Formula; System; Theory; Remark; Result
β-Si3N4(0001) termination carrying 6.0 NH2 + 6.0 NH per nm²; Si atom (bonded to 4 F, and to N of the surface) of intact adsorbed SiF4, 0.67 nm⁻² coverage; HSE06 ΔSCF on r²SCAN+rVV10 geometries; not checked against measurements; Si 2p3/2 core-level shift with respect to Si bound to 4 F atoms in gaseous SiF4 -4.18 eV
amorphous SiO2 with 4.1 OH per nm²; "reaction C5H9O2* + H2O → tBuCOOH + OH* at a full inhibitor layer of pivalic acid (bound by tBuCOOH + OH* → C5H9O2* + H2O; 2.8 per nm²), 1.45 nm² cell"; ωB97M-V//r²SCAN+rVV10; "r2SCAN+rVV10 missed its lab check on layers' densities and losses; one patch of a glass that a learned potential made; the slab has a lower form"; "energy change of reaction from isolated reactants to adsorbed products -0.31 eV; ΔE_rxn (separated reactants → separated products) 0.36 eV; desorption energy of the gaseous by-product 0.68 eV"
a free-standing (011) film of 8 cation layers cut from polar orthorhombic (Pca21) HfO2; polar axis c, with 1 HF taken up on each face per 37 Å² cell; LDA on r²SCAN+rVV10 geometries; "not checked against measurements; it may have no barrier to the lower form; sensitive to the arrangement of H; only metastable"; vacuum level (VL) offset of the +P face with respect to the −P face -2.06 eV
aqueous cleavage of the Si-O bond of Si(C(CH3)3)(OH)2-OSiH3 (a cluster model of a low-k film or a silane's monolayer) by OH⁻; associative pathway, 3 additional explicit waters, etchant concentration 1 mol/L; r²SCAN-D4/SMD//B3LYP-D4; "this method missed its lab check; the change with temperature is unreliable"; base-10 logarithm of the per-bond Eyring rate in s⁻¹ at 80 °C and an etchant concentration of 1 mol L⁻¹ 1.4
HF adsorbed on Mo(110), with half a layer of O in threefold hollows (2×1); coverage 0.89 per nm², intact; RPA@PBEsol//r²SCAN+rVV10; "not checked against measurements; at best metastable, as a reacted form is lower in r2SCAN+rVV10"; adsorption energy (negative if bound) -0.24 eV
the gas-phase dissociation MgCl(NEt2) → MgCl + NEt2; -; r²SCAN-D4//ωB97X-D3(BJ); not checked against measurements; bond dissociation energy (BDE) at 0 K 2.75 eV
gas-phase dissociation SiH(vinyl)⁺ → SiH⁺ + C2H3; -; ωB97M-V//ωB97X-D3(BJ); not checked against measurements; dissociation energy (T = 0 K) 3.16 eV
tetragonal (P42/nmc) Hf0.5Zr0.5O2 with La on 6.25% of the cation sites and F on 3.12% of the anion sites; stress-free, one quasi-random Hf15Zr15La2O62F2 cell; r²SCAN+rVV10; -; V per cation 34.10 Å³